crystal  space group  theory  highest Stoner factor
AlTi2V2N3  P63/mmc  linear response in LDA  0.81
tetragonal Ni6InTe2 (nickel indium telluride)  I4mm  linear response in LDA  0.58
trigonal Ti6CN  P-31c  linear response in LDA  0.51
orthorhombic Sc4Te3 (scandium telluride)  Cmmm  linear response in LDA  0.93